Relaxed structures from a DFT study of atomic H adsorbed on Ru(0001) precovered with 2.5 (MeCp) per nm²

They can include metastable forms and reference structures, such as a clean host or a free molecule. Learned potentials proposed many of the starting structures, and made any amorphous part.

A slab (C24H29Ru100), relaxed in rev-vdW-DF2 with the first 50 atoms held:
153
Lattice="13.5531 0 0 -6.7765 11.7373 0 0 0 22.5" pbc="T T F"
Ru 0 1.565 6
Ru 2.711 1.565 6
Ru 5.421 1.565 6
Ru 8.132 1.565 6
Ru 10.842 1.565 6
Ru -1.355 3.912 6
Ru 1.355 3.912 6
Ru 4.066 3.912 6
Ru 6.777 3.912 6
Ru 9.487 3.912 6
Ru -2.711 6.26 6
Ru 0 6.26 6
Ru 2.711 6.26 6
Ru 5.421 6.26 6
Ru 8.132 6.26 6
Ru -4.066 8.607 6
Ru -1.355 8.607 6
Ru 1.355 8.607 6
Ru 4.066 8.607 6
Ru 6.776 8.607 6
Ru -5.421 10.955 6
Ru -2.711 10.955 6
Ru 0 10.955 6
Ru 2.711 10.955 6
Ru 5.421 10.955 6
Ru 1.355 0.782 8.138
Ru 4.066 0.782 8.138
Ru 6.777 0.782 8.138
Ru 9.487 0.782 8.138
Ru 12.198 0.782 8.138
Ru 0 3.13 8.138
Ru 2.711 3.13 8.138
Ru 5.421 3.13 8.138
Ru 8.132 3.13 8.138
Ru 10.843 3.13 8.138
Ru -1.355 5.477 8.138
Ru 1.355 5.477 8.138
Ru 4.066 5.477 8.138
Ru 6.777 5.477 8.138
Ru 9.487 5.477 8.138
Ru -2.711 7.825 8.138
Ru 0 7.825 8.138
Ru 2.711 7.825 8.138
Ru 5.421 7.825 8.138
Ru 8.132 7.825 8.138
Ru -4.066 10.172 8.138
Ru -1.355 10.172 8.138
Ru 1.355 10.172 8.138
Ru 4.066 10.172 8.138
Ru 6.777 10.172 8.138
Ru -0.001 1.567 10.248
Ru 2.71 1.561 10.297
Ru 5.42 1.564 10.266
Ru 8.126 1.557 10.275
Ru 10.838 1.556 10.273
Ru -1.36 3.919 10.263
Ru 1.365 3.913 10.259
Ru 4.064 3.92 10.266
Ru 6.787 3.907 10.263
Ru 9.486 3.917 10.262
Ru -2.716 6.258 10.263
Ru -0.001 6.258 10.293
Ru 2.716 6.256 10.267
Ru 5.421 6.256 10.293
Ru 8.145 6.259 10.279
Ru -4.064 8.606 10.253
Ru -1.35 8.602 10.273
Ru 1.356 8.598 10.265
Ru 4.058 8.608 10.266
Ru 6.775 8.611 10.287
Ru -5.427 10.95 10.275
Ru 2.705 10.949 10.292
Ru 5.428 10.95 10.259
Ru -2.707 10.956 10.277
Ru 0.006 10.958 10.26
Ru 4.078 0.801 12.32
Ru 9.511 0.767 12.317
Ru 12.211 0.76 12.34
Ru 0.002 3.142 12.299
Ru 5.436 3.126 12.313
Ru -1.357 5.498 12.306
Ru 6.778 5.493 12.322
Ru -2.742 7.819 12.313
Ru -0.022 7.808 12.328
Ru 2.742 7.835 12.319
Ru 5.418 7.828 12.337
Ru 8.161 7.825 12.337
Ru -4.065 10.142 12.308
Ru -1.381 10.155 12.344
Ru 4.067 10.155 12.322
Ru 1.375 0.774 12.401
Ru 6.774 0.772 12.441
Ru 2.726 3.148 12.356
Ru 10.86 3.135 12.368
Ru 8.124 3.154 12.351
Ru 1.333 5.502 12.422
Ru 4.078 5.49 12.431
Ru 1.372 10.174 12.388
Ru 9.515 5.48 12.467
Ru 6.8 10.143 12.453
H 6.762 7.056 13.421
C 12.567 0.468 14.445
C 0.333 1.117 14.436
C 9.716 2.701 14.399
C -0.071 9.655 14.402
C 1.366 0.109 14.503
C 5.825 0.084 14.511
C 7.261 0.194 14.53
C 8.473 3.475 14.455
C 10.846 3.599 14.496
C 2.65 3.702 14.464
C 1.486 4.614 14.478
C 3.846 4.566 14.547
C 3.432 5.938 14.54
C 1.954 5.976 14.506
C -1.316 10.402 14.472
C 1.072 10.562 14.511
C 6.06 10.757 14.516
C 8.885 4.889 14.569
C 10.313 4.977 14.608
C 7.477 10.519 14.581
H 9.769 1.65 14.701
H 5.498 3.157 14.67
H -0.011 8.606 14.72
H 0.475 2.137 14.795
H 5.153 0.85 14.907
H 0.511 4.323 14.877
H 5.332 10.046 14.913
H 2.333 0.285 14.982
H 11.748 0.903 15.026
H 7.77 1.011 15.044
H 7.614 3.106 15.019
H -1.767 3.317 14.978
H 8.238 5.659 14.993
H -1.444 6.141 15.003
H 4.034 6.74 14.969
H 1.386 6.794 14.951
H -2.215 10.01 14.95
H 2.631 2.78 15.059
H -4.454 9.151 15.069
C 5.107 4.065 15.183
H 5.9 4.825 15.17
H -2.965 7.023 15.259
H 7.474 8.487 15.324
H 2.591 9.207 15.259
H 3.072 10.915 15.262
C -2.484 6.039 15.361
C 8.078 9.403 15.398
C 2.224 10.232 15.429
H 4.91 3.769 16.232
H -2.447 5.774 16.436
H -5.43 9.707 16.462
H 1.916 10.322 16.489

A slab (C24H29Ru100), relaxed in rev-vdW-DF2 with the first 50 atoms held:
153
Lattice="13.5531 0 0 -6.7765 11.7373 0 0 0 22.5" pbc="T T F"
Ru 0 1.565 6
Ru 2.711 1.565 6
Ru 5.421 1.565 6
Ru 8.132 1.565 6
Ru 10.842 1.565 6
Ru -1.355 3.912 6
Ru 1.355 3.912 6
Ru 4.066 3.912 6
Ru 6.777 3.912 6
Ru 9.487 3.912 6
Ru -2.711 6.26 6
Ru 0 6.26 6
Ru 2.711 6.26 6
Ru 5.421 6.26 6
Ru 8.132 6.26 6
Ru -4.066 8.607 6
Ru -1.355 8.607 6
Ru 1.355 8.607 6
Ru 4.066 8.607 6
Ru 6.776 8.607 6
Ru -5.421 10.955 6
Ru -2.711 10.955 6
Ru 0 10.955 6
Ru 2.711 10.955 6
Ru 5.421 10.955 6
Ru 1.355 0.782 8.138
Ru 4.066 0.782 8.138
Ru 6.777 0.782 8.138
Ru 9.487 0.782 8.138
Ru 12.198 0.782 8.138
Ru 0 3.13 8.138
Ru 2.711 3.13 8.138
Ru 5.421 3.13 8.138
Ru 8.132 3.13 8.138
Ru 10.843 3.13 8.138
Ru -1.355 5.477 8.138
Ru 1.355 5.477 8.138
Ru 4.066 5.477 8.138
Ru 6.777 5.477 8.138
Ru 9.487 5.477 8.138
Ru -2.711 7.825 8.138
Ru 0 7.825 8.138
Ru 2.711 7.825 8.138
Ru 5.421 7.825 8.138
Ru 8.132 7.825 8.138
Ru -4.066 10.172 8.138
Ru -1.355 10.172 8.138
Ru 1.355 10.172 8.138
Ru 4.066 10.172 8.138
Ru 6.777 10.172 8.138
Ru -0.003 1.56 10.249
Ru -4.06 8.603 10.249
Ru 2.712 1.563 10.298
Ru 5.423 1.558 10.276
Ru 8.139 1.569 10.272
Ru 10.846 1.563 10.289
Ru -1.357 3.913 10.252
Ru 1.356 3.91 10.254
Ru 4.061 3.92 10.285
Ru 6.775 3.908 10.259
Ru 9.491 3.917 10.27
Ru -2.716 6.255 10.265
Ru -0.008 6.261 10.282
Ru 2.715 6.258 10.253
Ru 5.413 6.257 10.297
Ru 8.136 6.254 10.275
Ru -1.359 8.611 10.273
Ru 1.35 8.613 10.277
Ru 4.062 8.614 10.264
Ru 6.778 8.607 10.282
Ru -5.425 10.948 10.259
Ru 0 10.944 10.262
Ru 5.428 10.948 10.265
Ru -2.713 10.953 10.265
Ru 2.717 10.952 10.278
Ru 4.061 0.757 12.316
Ru 9.498 0.773 12.311
Ru 0 3.128 12.296
Ru 5.429 3.128 12.311
Ru -1.349 5.475 12.309
Ru 1.356 5.481 12.335
Ru 6.772 5.487 12.325
Ru -2.726 7.83 12.313
Ru -0.023 7.8 12.313
Ru 2.73 7.834 12.317
Ru 5.413 7.818 12.336
Ru 8.155 7.826 12.33
Ru -4.055 10.135 12.309
Ru 4.071 10.143 12.324
Ru 1.339 0.747 12.357
Ru 6.769 0.788 12.363
Ru 12.184 0.764 12.409
Ru 2.717 3.107 12.41
Ru 8.139 3.142 12.361
Ru 10.836 3.138 12.417
Ru 9.497 5.5 12.435
Ru 1.353 10.142 12.383
Ru 6.785 10.131 12.43
Ru -1.366 10.157 12.442
Ru 4.08 5.467 12.451
H 6.772 7.09 13.418
C 1.875 3.77 14.447
C 0.957 11.672 14.416
C 0.853 0.426 14.467
C 6.408 0.523 14.479
C -0.506 1.011 14.465
C 10.069 2.891 14.489
C 8.669 3.375 14.459
C 3.284 3.46 14.51
C 10.954 4.025 14.514
C 8.765 4.843 14.516
C 1.698 5.229 14.45
C 3.052 5.798 14.498
C -0.586 9.908 14.526
C 0.869 10.21 14.504
C 6.041 10.408 14.523
C -1.328 11.142 14.522
C 5.297 11.683 14.481
C 4.033 4.743 14.574
C 10.139 5.26 14.572
C -6.108 10.698 14.558
H 8.626 0.471 14.755
H 1.102 3.094 14.812
H -4.095 9.894 14.826
H 11.086 0.038 14.936
H 10.341 1.929 14.923
H -0.717 2.001 14.872
H -1.595 4.001 14.944
H 7.954 5.47 14.884
H 3.254 6.802 14.879
H 5.618 9.493 14.944
H -2.326 11.249 14.949
H 6.203 1.478 14.968
H 3.67 2.555 14.988
H 0.874 5.694 14.999
H -0.964 8.989 14.979
H 1.646 0.891 15.067
H 7.911 2.862 15.062
H 6.036 4.123 15.124
H -1.915 6.748 15.051
H -3.591 7.327 15.194
H 8.145 8.771 15.234
H 2.845 9.684 15.243
H 1.655 8.366 15.303
C -5.109 9.829 15.267
C 5.269 4.853 15.426
H 5.709 5.858 15.358
C -2.936 6.458 15.35
C 1.786 9.451 15.434
H -5.03 10.145 16.325
H -2.923 6.225 16.433
H 5.012 4.656 16.485
H 1.558 9.697 16.49

A slab (C24H29Ru100), relaxed in rev-vdW-DF2 with the first 50 atoms held:
153
Lattice="13.5531 0 0 -6.7765 11.7373 0 0 0 22.5" pbc="T T F"
Ru 0 1.565 6
Ru 2.711 1.565 6
Ru 5.421 1.565 6
Ru 8.132 1.565 6
Ru 10.842 1.565 6
Ru -1.355 3.912 6
Ru 1.355 3.912 6
Ru 4.066 3.912 6
Ru 6.777 3.912 6
Ru 9.487 3.912 6
Ru -2.711 6.26 6
Ru 0 6.26 6
Ru 2.711 6.26 6
Ru 5.421 6.26 6
Ru 8.132 6.26 6
Ru -4.066 8.607 6
Ru -1.355 8.607 6
Ru 1.355 8.607 6
Ru 4.066 8.607 6
Ru 6.776 8.607 6
Ru -5.421 10.955 6
Ru -2.711 10.955 6
Ru 0 10.955 6
Ru 2.711 10.955 6
Ru 5.421 10.955 6
Ru 1.355 0.782 8.138
Ru 4.066 0.782 8.138
Ru 6.777 0.782 8.138
Ru 9.487 0.782 8.138
Ru 12.198 0.782 8.138
Ru 0 3.13 8.138
Ru 2.711 3.13 8.138
Ru 5.421 3.13 8.138
Ru 8.132 3.13 8.138
Ru 10.843 3.13 8.138
Ru -1.355 5.477 8.138
Ru 1.355 5.477 8.138
Ru 4.066 5.477 8.138
Ru 6.777 5.477 8.138
Ru 9.487 5.477 8.138
Ru -2.711 7.825 8.138
Ru 0 7.825 8.138
Ru 2.711 7.825 8.138
Ru 5.421 7.825 8.138
Ru 8.132 7.825 8.138
Ru -4.066 10.172 8.138
Ru -1.355 10.172 8.138
Ru 1.355 10.172 8.138
Ru 4.066 10.172 8.138
Ru 6.777 10.172 8.138
Ru 1.355 3.906 10.236
Ru -0.005 1.562 10.267
Ru 2.721 1.563 10.277
Ru 5.431 1.565 10.29
Ru 8.142 1.575 10.27
Ru 10.845 1.567 10.287
Ru -1.353 3.917 10.255
Ru 4.065 3.923 10.276
Ru 6.778 3.915 10.258
Ru 9.49 3.912 10.26
Ru -2.717 6.249 10.279
Ru 0 6.262 10.292
Ru 2.715 6.258 10.271
Ru 5.415 6.258 10.301
Ru 8.129 6.262 10.284
Ru -4.064 8.615 10.254
Ru -1.355 8.609 10.263
Ru 1.354 8.609 10.273
Ru 4.065 8.61 10.256
Ru 6.77 8.617 10.279
Ru -5.426 10.95 10.26
Ru 5.428 10.949 10.272
Ru -2.697 10.952 10.271
Ru 0.002 10.952 10.264
Ru 2.716 10.959 10.281
Ru 4.077 0.8 12.316
Ru 9.535 0.766 12.326
Ru 12.183 0.784 12.313
Ru -0.008 3.116 12.311
Ru 2.719 3.138 12.344
Ru 5.436 3.124 12.321
Ru -1.352 5.49 12.316
Ru 6.766 5.495 12.337
Ru -2.708 7.82 12.309
Ru -0.037 7.808 12.322
Ru 2.744 7.832 12.313
Ru 8.138 7.827 12.326
Ru -4.067 10.15 12.341
Ru 4.095 10.147 12.324
Ru 1.338 0.782 12.359
Ru 6.763 0.781 12.371
Ru 8.149 3.125 12.374
Ru 10.867 3.132 12.432
Ru 1.342 5.486 12.369
Ru 9.495 5.498 12.383
Ru 5.402 7.843 12.351
Ru 1.394 10.147 12.361
Ru -1.335 10.16 12.436
Ru 4.075 5.478 12.465
Ru 6.767 10.188 12.475
H 6.742 7.057 13.418
C 1.547 4.242 14.389
C 1.111 11.584 14.396
C -4.38 11.661 14.377
C 6.515 0.326 14.481
C 1.059 0.47 14.487
C 10.159 2.927 14.527
C 8.706 3.211 14.479
C 2.832 3.541 14.454
C 10.868 4.182 14.505
C 8.586 4.662 14.462
C 9.886 5.291 14.52
C 1.77 5.671 14.483
C -0.27 9.701 14.492
C 1.141 10.124 14.489
C -4.443 10.202 14.454
C -1.121 10.858 14.532
C 3.874 4.584 14.585
C 3.232 5.864 14.563
C 7.682 9.865 14.571
C 6.904 11.064 14.622
H 8.748 0.444 14.72
H 3.286 0.501 14.655
H 0.607 3.766 14.695
H 7.685 5.185 14.782
H 5.749 3.509 14.866
H -1.683 4.307 14.923
H -0.568 8.725 14.886
H 11.734 0.214 15.016
H 6.251 1.234 15.028
H 0.853 1.417 14.993
H 10.566 2.029 14.994
H 2.925 2.613 15.028
H 7.995 2.604 15.046
H 1.059 6.343 14.966
H 3.692 6.755 14.994
H -2.516 7.076 14.965
H 7.332 8.919 14.987
H -3.684 9.608 14.967
H -2.078 10.853 15.049
H 3.166 9.738 15.131
H 9.28 7.241 15.215
H 2.09 8.332 15.219
C 5.138 4.3 15.343
C -3.424 6.548 15.313
H 5.758 5.203 15.422
C 2.141 9.42 15.364
H 5.101 10.232 15.445
C 5.641 11.188 15.424
H 4.89 3.957 16.365
H -3.292 6.313 16.387
H 1.942 9.632 16.433
H 5.889 11.472 16.465

A slab (C24H29Ru100), relaxed in rev-vdW-DF2 with the first 50 atoms held:
153
Lattice="13.5531 0 0 -6.7765 11.7373 0 0 0 22.5" pbc="T T F"
Ru 0 1.565 6
Ru 2.711 1.565 6
Ru 5.421 1.565 6
Ru 8.132 1.565 6
Ru 10.842 1.565 6
Ru -1.355 3.912 6
Ru 1.355 3.912 6
Ru 4.066 3.912 6
Ru 6.777 3.912 6
Ru 9.487 3.912 6
Ru -2.711 6.26 6
Ru 0 6.26 6
Ru 2.711 6.26 6
Ru 5.421 6.26 6
Ru 8.132 6.26 6
Ru -4.066 8.607 6
Ru -1.355 8.607 6
Ru 1.355 8.607 6
Ru 4.066 8.607 6
Ru 6.776 8.607 6
Ru -5.421 10.955 6
Ru -2.711 10.955 6
Ru 0 10.955 6
Ru 2.711 10.955 6
Ru 5.421 10.955 6
Ru 1.355 0.782 8.138
Ru 4.066 0.782 8.138
Ru 6.777 0.782 8.138
Ru 9.487 0.782 8.138
Ru 12.198 0.782 8.138
Ru 0 3.13 8.138
Ru 2.711 3.13 8.138
Ru 5.421 3.13 8.138
Ru 8.132 3.13 8.138
Ru 10.843 3.13 8.138
Ru -1.355 5.477 8.138
Ru 1.355 5.477 8.138
Ru 4.066 5.477 8.138
Ru 6.777 5.477 8.138
Ru 9.487 5.477 8.138
Ru -2.711 7.825 8.138
Ru 0 7.825 8.138
Ru 2.711 7.825 8.138
Ru 5.421 7.825 8.138
Ru 8.132 7.825 8.138
Ru -4.066 10.172 8.138
Ru -1.355 10.172 8.138
Ru 1.355 10.172 8.138
Ru 4.066 10.172 8.138
Ru 6.777 10.172 8.138
Ru 1.35 3.911 10.246
Ru -0.01 1.565 10.276
Ru 2.713 1.561 10.267
Ru 5.425 1.557 10.288
Ru 8.13 1.56 10.27
Ru 10.834 1.567 10.28
Ru -1.355 3.924 10.271
Ru 4.071 3.92 10.269
Ru 6.776 3.921 10.264
Ru 9.476 3.915 10.264
Ru -2.712 6.258 10.291
Ru -0.006 6.255 10.269
Ru 2.713 6.258 10.293
Ru 5.431 6.258 10.278
Ru 8.125 6.26 10.289
Ru -4.057 8.615 10.266
Ru -1.359 8.605 10.262
Ru 1.356 8.599 10.272
Ru 4.059 8.607 10.259
Ru 6.779 8.615 10.263
Ru -5.417 10.945 10.258
Ru -2.708 10.953 10.262
Ru 0.01 10.952 10.287
Ru 2.706 10.962 10.262
Ru 5.416 10.957 10.262
Ru 1.358 0.793 12.346
Ru 4.069 0.761 12.321
Ru 6.739 0.765 12.326
Ru 12.179 0.815 12.311
Ru -0.013 3.146 12.349
Ru 2.718 3.129 12.305
Ru 10.828 3.119 12.317
Ru 4.066 5.503 12.316
Ru 9.5 5.503 12.321
Ru -2.713 7.829 12.325
Ru -0.041 7.831 12.316
Ru 2.74 7.804 12.332
Ru 5.419 7.834 12.327
Ru 8.155 7.819 12.325
Ru -1.352 10.155 12.322
Ru 4.093 10.164 12.341
Ru 5.392 3.126 12.383
Ru 8.141 3.14 12.352
Ru 1.377 5.495 12.403
Ru -4.043 10.164 12.447
Ru 1.339 10.155 12.371
Ru 6.813 10.155 12.371
Ru 9.496 0.758 12.458
Ru -1.378 5.494 12.457
Ru 6.766 5.459 12.537
H 6.787 7.11 13.394
C 6.465 2.598 14.411
C 1.195 4.454 14.445
C 2.685 9.602 14.391
C -6.349 11.655 14.428
C 8.777 0.092 14.539
C 10.212 0.082 14.535
C 1.712 0.587 14.467
C 7.746 3.318 14.461
C 5.381 3.541 14.525
C -0.035 3.644 14.454
C -0.632 5.934 14.547
C 0.845 5.854 14.503
C 7.407 10.213 14.477
C 1.498 10.436 14.512
C 3.89 10.418 14.458
C -4.04 11.268 14.505
C -1.162 4.599 14.552
C 7.395 4.744 14.598
C -4.681 9.977 14.571
H 13.05 0.402 14.737
H 6.347 1.549 14.703
C 5.968 4.89 14.655
H 2.687 8.545 14.692
H 10.676 3.29 14.766
H 2.154 4.067 14.801
H 1.867 1.558 14.941
H -3.037 11.444 14.905
H 8.204 0.881 15.019
H 10.81 0.872 14.992
H -0.075 2.721 15.043
H 8.589 2.909 15.023
H 4.422 3.289 14.986
H 8.076 5.471 15.043
H 1.481 6.606 14.973
H -1.161 6.777 14.994
H 6.724 9.555 15.021
H 4.78 10.068 14.981
H 4.232 6.135 15.056
H 8.96 7.875 15.091
H -0.577 10.609 15.118
C 11.117 4.195 15.233
H 10.362 4.993 15.192
H 0.075 8.962 15.207
H -3.048 8.739 15.266
C 5.248 5.949 15.446
H 5.786 6.908 15.431
C -4.138 8.835 15.389
C 0.326 10.023 15.366
H -2.237 3.945 16.294
H 0.553 10.171 16.439
H 5.152 5.615 16.497
H -4.357 9.001 16.462
